First-principles data

[r2SCAN molecular dynamics] clean (111) surface of platinum, one impact of a neutral 6.8 eV Xe atom, polar angle of incidence 45°, impact parameters of 0.89 Å and 1.11 Å with respect to two first-layer Pt atoms, surface temperature 0 K, depth counted downward from the top host atom (remark: one trajectory, not a mean): ΔPE at 357.9 fs = 1.24 eV
[r2SCAN molecular dynamics] Si(100)(2×1) with OH–Si–Si–H dimers all oriented the same way in the row, after Cl replaces 3.4 OH/nm², recoil ejection of SiCl from the surface, single trajectory, recoil energy 10.19 eV, whole SiCl group kicked along the outward surface normal, 3 Si–Si bonds to the surface, group's Si atom 1.95 Å below the topmost atom, 1.18 nm² cell, 0 K: ΔPE at 109.17 fs = 7.93 eV, ΔPE at 139.97 fs = 8.07 eV
[r2SCAN molecular dynamics] bare W(110), one impact of a neutral 25 eV F atom, incident along the normal, on a line that passes 0.87 Å from W at the top and 0.84 Å from W 2.1 Å below the top, slab at 0 K, depths below the host's highest atom, negative above it (remark: one trajectory, not a mean): ΔPE at 97.2 fs = 4.97 eV, ΔPE at 139.2 fs = 4.29 eV
[r2SCAN molecular dynamics] bare m-HfO₂(1̄11) surface, one impact of a neutral 50 eV Ar atom, θ = 0° from the surface normal, impact parameter b = 0.80 Å (O, depth 1.2 Å) and 1.59 Å (Hf, depth 1.2 Å), T_slab = 0 K, depth = 0 at the topmost host atom, negative above (remark: one trajectory, not a mean): ΔPE at 0.8 fs = -0.03 eV, ΔPE at 5 fs = -0.05 eV, ΔPE at 9.2 fs = 0.11 eV, ΔPE at 13.4 fs = 1.40 eV, ΔPE at 17.7 fs = 7.69 eV, ΔPE at 22.7 fs = 19.45 eV
[r2SCAN molecular dynamics] Si₀.₅Ge₀.₅(100)-(2×1):H surface (initially one H per dimer atom) with HCl added at a coverage of 4.9 nm⁻², recoil ejection of GeH2 from the surface, kick along the outward normal to the group GeH2 as a whole, which has 1 Ge-Si and 1 Ge-Ge bonds to the surface and whose Ge lies 3.36 Å below the highest atom, 1.22 nm² cell at 0 K, one trajectory after a recoil of 5.831 eV: ΔPE at 13.99 fs = 0.82 eV, ΔPE at 29.39 fs = 2.20 eV, ΔPE at 49.19 fs = 3.51 eV, ΔPE at 77.79 fs = 4.40 eV, ΔPE at 123.2 fs = 4.65 eV, ΔPE at 180.55 fs = 4.56 eV
[r2SCAN molecular dynamics] α-cristobalite SiO2(101) with 2.4 OSiMe3 and 2.4 OH per nm², recoil ejection of CH3 from the surface, individual trajectory after a 5.055 eV surface-normal kick toward the vacuum on CH₃ as a whole, linked to the slab by 1 C–Si bond, its C located 1.00 Å below the uppermost atom, 1.63 nm² cell at 0 K: ΔPE at 108.26 fs = 4.19 eV
[r2SCAN molecular dynamics] graphite(0001), one impact of a neutral 48 eV Ar atom, incident along the normal, on a line that passes 0.08 Å from C at the top and 1.36 Å from C at the top, slab at 0 K, depths below the host's highest atom, negative above it (remark: one trajectory, not a mean): ΔPE at 177.6 fs = 14.00 eV, ΔPE at 259.8 fs = 15.14 eV